First-principles data

a-SiO2 with 1.4 free OH/nm², ligand transfer O* + GeF4 → O-GeF3* + F*, which hands F to a top Si atom (originally bonded to 4 O), A = 1.45 nm² per surface cell | transition-state theory on rev-vdW-DF2//r2SCAN+rVV10 (remark: not checked against measurements; a higher saddle may lie on the way; one patch of a glass that a learned potential made; the saddle covers only a later part of the step; the site is in a strained three-membered ring; the surface is metastable, as it has a lower form) | lg(r/s⁻¹) per free surface site at 150 °C, starting from the gas at a pressure of 1 Torr -1.4 | lg(r/s⁻¹) per free surface site at 250 °C, starting from the gas at a pressure of 1 Torr -1.0 | lg(r/s⁻¹) per free surface site at 350 °C, starting from the gas at a pressure of 1 Torr -0.7 | common logarithm of the elementary-step rate constant in s⁻¹ at 150 °C, referenced to the adsorbed state 6.3 | common logarithm of the elementary-step rate constant in s⁻¹ at 250 °C, referenced to the adsorbed state 7.5 | common logarithm of the elementary-step rate constant in s⁻¹ at 350 °C, referenced to the adsorbed state 8.2
La3Rh4Ge4 (space group Immm, No. 71), relaxed using the r2SCAN functional, a the shortest axis and c the longest | PBEsol + Boltzmann transport with a constant mean free path (remark: the same calculation in r2SCAN missed its lab check; so anisotropic that a polycrystal's value can lie far from the mean) | ordinary Hall coefficient R_0 at 295 K in a weak field parallel to a (negative for electron-like carriers) 8.00 ×10⁻¹⁰ m³/C | ordinary Hall coefficient R_0 at 295 K in a weak field parallel to b (negative for electron-like carriers) -0.790 ×10⁻¹⁰ m³/C | ordinary weak-field Hall coefficient at 295 K with the field along the c axis (negative for electron-like carriers) -3.63 ×10⁻¹⁰ m³/C | 295 K ordinary Hall coeff. (low field, avg. over directions, − for electrons, + for holes) 1.19 ×10⁻¹⁰ m³/C
LiF(100), ligand transfer F* + BBr3 → Br* + BFBr2, which hands Br to a top Li atom (originally bonded to 5 F), A = 1.18 nm² per surface cell | transition-state theory on rev-vdW-DF2//r2SCAN+rVV10 (remark: r2SCAN+rVV10 missed its lab check on barriers; a lower path may exist; the saddle may be that of another motion) | lg(r/s⁻¹) per free surface site at 150 °C, starting from the gas at a pressure of 1 Torr 2.9 | lg(r/s⁻¹) per free surface site at 250 °C, starting from the gas at a pressure of 1 Torr 2.6 | lg(r/s⁻¹) per free surface site at 350 °C, starting from the gas at a pressure of 1 Torr 2.5 | common logarithm of the elementary-step rate constant in s⁻¹ at 150 °C, referenced to the adsorbed state 7.0 | common logarithm of the elementary-step rate constant in s⁻¹ at 250 °C, referenced to the adsorbed state 8.0 | common logarithm of the elementary-step rate constant in s⁻¹ at 350 °C, referenced to the adsorbed state 8.7
Ru (space group P6_3/mmc, No. 194), (0001) cleavage through a layer of substitutional Te on Ru sites, Te areal density 3.95 nm⁻², i.e. 1 per 4 in-plane primitive cells, uncharged cell, interlayer spacing 2.13 Å at the cut | r2SCAN meta-GGA (remark: this method missed its lab check) | relaxed ΔW_sep per Te atom (bulk-to-surface E_seg, negative if embrittling) -2.98 eV | relative change in relaxed work of separation with respect to the pure crystal -32.9 %
α-Al2O3, Zn-Hf pair (Zn_Al–Hf_Al), charge -1, spin 1/2, about C1 symmetry, nucleus: O with 2 Al at 1.78 to 1.88 Å, 1 Zn at 1.96 Å and 1 Hf at 2.13 Å, 2.13 Å from the atom with the most spin | DD-PBE0 on HSE06 geometries | isotropic ¹⁷O HFCC -10.2 MHz | electron–nuclear dipolar coupling constant T for ¹⁷O (A∥ = A_iso + 2T) -3.78 MHz | ¹⁷O C_Q 2.47 MHz | ∫(ρ↑ − ρ↓) dV over the atom's Voronoi cell 0.043 electrons
wurtzite AlN (space group P63mc), Be on Al's site next to a vacancy of Al, net spin 0 μB at charge -2 and 1 μB at charge -3 | HISS (remark: the spin is unsure; may be a broken-symmetry spin state; the pair isn't bound at some charges; the carrier's state changes on the way, so the curve is extrapolated; from an extrapolated curve; such barriers missed their lab check, and real ones can be far lower) | classical thermal barrier for electron capture from the 1D configuration-coordinate model, starting charge state -2 1.53 eV
beta-Ga2O3 (space group C2/m), Li on Ga's site next to a vacancy of O, on the Ga site with 4 O neighbours at a mean 1.84 Å and the O site with 3 Ga neighbours at a mean 1.91 Å, net spin 2 μB at charge +2 and 1 μB at charge +1 | HSE06 hybrid DFT (remark: the host also self-traps holes; such energies were too low in their lab check) | vertical photoionization energy for hole emission from charge state +2 1.89 eV
AlBr2Cl on aluminum-terminated D0₂₃-structured ZrAl3(110) | RPBE//rev-vdW-DF2 (remark: the same calculation in rev-vdW-DF2 missed its lab check) | adsorbate binding energy (negative = attractive) -1.43 eV | reaction energy to form it from solid aluminum and gaseous HBr, HCl and H2 -4.33 eV
pristine InP(110) surface, etch step CH3Cl(g) → CH3 (on 1 P) + Cl (on 1 In) (CH3Cl breaking its C-Cl bond), A = 1.47 nm² per surface cell | RPBE//r2SCAN+rVV10 (remark: not checked against measurements) | ΔE_ads before reaction (negative if bound) 0.00 eV | energy of the product relative to the separated reactants -1.09 eV
freestanding HfO2 membrane with (111) faces and 10 cation layers, derived from the polar oIII polymorph (Pca2_1), polarized along c, with F⁻ adsorbates on the positive surface and fluorine substituted for oxygen on the negative, each at a coverage of 1 per 45 Å² | r2SCAN+rVV10 (remark: not checked against measurements) | avg. bond length (cation layer no. 1 from the +P surface) 2.111 Å | avg. bond length (cation layer no. 2 from the +P surface) 2.130 Å | avg. bond length (cation layer no. 3 from the +P surface) 2.132 Å | avg. bond length (cation layer no. 4 from the +P surface) 2.131 Å | avg. bond length (cation layer no. 5 from the +P surface) 2.131 Å | avg. bond length (cation layer no. 6 from the +P surface) 2.131 Å
a shorted capacitor of polar (Pca21) HfO2 (001) between Ti-ended TiN(111) electrodes, 8 cation planes thick, rock-salt TiN strained to fit the film, abrupt single-domain model, polarization counted from cubic fluorite, with 1/2 O added and 1/2 H added for each outermost cation at its top interface | PBEsol with a finer k-mesh on r2SCAN+rVV10 geometries (remark: not checked against measurements) | net energy change on reversing the polarization from down to up -0.34 J/m^2
β-Si3N4 (0001) surface with NH2 and NH densities of 6.0 and 6.0 nm⁻², respectively, reaction N-H* + VCl4 → N-VCl3* + HCl (first ligand exchange), lateral cell area of 1.50 nm² | HSE06-D3(BJ)//r2SCAN+rVV10 with a ωB97M-V cluster correction (remark: r2SCAN+rVV10 missed its lab check on barriers; a lower path may exist; other bonds change too) | reverse activation energy from the adsorbed products 1.28 eV
bulk MgCl2 (space group R-3m), etch reaction MgCl2(s) + 2 CH3COOH(g) → Mg(CH3COO)2(g) + 2 HCl(g) | HSE06-D3(BJ)//r2SCAN+rVV10 (remark: only r2SCAN+rVV10 has a lab check's verdict) | ΔE_rxn per atom removed (overall reaction) 2.36 eV
interstitial Fe near the Si(001)/Si4O5N2 interface, 0.2 Å into the Si from interface 2, bonded to 1 N + 4 Si at charge +2, bonded to 1 N + 5 Si at charge -1 | TASK (remark: one site in one model; one charge is only metastable; includes a wider rearrangement of the stack; not converged with the cell's size) | E(+2/+1) − E_V, with E_V of Si -1.19 eV | E(0/-1) − E_V, with E_V of Si 1.26 eV
clean GaN(10-10), ordered monolayer of the thiol C6H5F9S (R-SH → RS* + H*, R = 1H,1H,2H,2H-perfluorohexyl, H* on a surface anion) | r2SCAN+rVV10 on rev-vdW-DF2 geometries (remark: not checked against measurements; a small difference, which magnifies errors) | reaction energy per additional molecule as coverage goes from 2.03 to 2.43 nm⁻² (negative if favourable) -2.8 eV | reaction energy per additional molecule as coverage goes from 2.43 to 3.04 nm⁻² (negative if favourable) -3.5 eV
amorphous multicomponent oxide with In, Ga and Zn cations in a mole ratio of 2:1:2, O atom (bonded to 2 In and 2 Zn; 2.83 Å from the defect) at an O vacancy holding one H (charge +1; as H on metal; the missing O was bonded to 2 Ga and 1 Zn; nearest metals Ga at 1.7 Å, Zn at 2.1 Å, Ga at 2.8 Å, Zn at 2.9 Å and In at 3.4 Å) | r2SCAN meta-GGA (remark: not checked against measurements; a learned potential made the glass; includes a lasting rearrangement of the glass; without the cell's charged background, about 0.2 eV higher per unit of positive charge; with the core hole its sign may differ) | initial-state O 1s core-level shift (CLS) from the mean O binding energy in the defect-free film -0.03 eV | initial-state contribution to the O 1s binding energy shift, referenced to the same atom with no defect present 0.11 eV
clean (111) surface of Cu, reaction Pt(MeCp)Me3 → Pt(MeCp)Me2* + Me* (dissociative adsorption), lateral cell area of 0.88 nm² | r2SCAN+rVV10 (remark: not checked against measurements; other bonds change too) | E(product) − E(separated reactants) -2.12 eV
the reaction SiH2I2* → SiHI2* + H* on Si-terminated IrSi(011) (axes b < a < c) precovered with 5.1 F per nm², 1.57 nm² cell | harmonic transition-state theory on optB88-vdW//rev-vdW-DF2 (remark: the same calculation in rev-vdW-DF2 missed its lab check on clean surfaces' barriers; any barrier to entering the layer is left out; the saddle is mainly another motion than the bond's breaking) | log10 of the probability of reaction per impinging gas molecule at 300 °C, provided the layer does not block it 0.0
NiSi (space group Pnma, No. 62), interstitial C atom, in equilibrium with CH4 and H2 at 1 bar each, compound phases excluded | PBEsol on rescaled r2SCAN geometries (remark: not checked against measurements) | log10 of the equilibrium concentration of dissolved C in atoms per host atom at 100 °C -49.8 | log10 of the equilibrium concentration of dissolved C in atoms per host atom at 400 °C -25.3 | log10 of the equilibrium concentration of dissolved C in atoms per host atom at 800 °C -13.6
•N=Si2 center near the Si3N4 interface with polar Al0.25Ga0.75N surfaces, 2.7 Å into the amorphous Si3N4 from interface 1, the metal face, (0001), of Al0.25Ga0.75N against Si3N4, total charge 0, reaction: N• + H2 → N-H + H | RPBE (remark: one path at one site in one model; not checked against measurements) | reaction energy from isolated reactants to isolated products 0.16 eV
HfZrO4 (space group Pc), vacancy of Hf, net spin 1 μB at charge -1 and 0 μB at charge -2 | HISS (remark: such values missed their lab check) | vertical emission energy for radiative electron capture at charge state -1 2.37 eV | Franck-Condon photoionization energy for electron release from charge -2 5.72 eV
amorphous InGaZnO4 surface model (OH coverage = 6.9 nm⁻²), band of the O-H stretch of OH bonded to Al and In (one mode per cell) at the reacting site before the step O-H* + O-AlMe2* → (O)2AlMe* + CH4 (earlier: AlMe3 monomer binds at O-H and loses Me as CH4), A_cell = 1.2 nm² | r2SCAN+rVV10 (remark: one small patch, and a learned potential made the glass) | avg. bond length (stretching bonds) 0.960 Å
the reaction CH3CH2CH2* → CH3CH2CH* + H* on Ir(100) | rev-vdW-DF2 (remark: this method missed its lab check) | forward barrier E_a,fwd, referenced to the adsorbed reactant 0.10 eV
amorphous multicomponent oxide with In, Ga and Zn cations in a mole ratio of 10:1:1, In atom (bonded to 6 O; to 5 O without the defect; 4.00 Å from the defect) at an O vacancy holding two H (charge 0; as two H on metals; the missing O was bonded to 3 In and 1 Ga; nearest metals Ga at 1.8 Å, In at 2.3 Å, In at 2.4 Å, In at 2.5 Å and In at 3.6 Å) | LAK on r2SCAN geometries (remark: such values missed their lab check, which had only other elements; a learned potential made the glass; includes a lasting rearrangement of the glass) | QCC C_Q for In-115 112 MHz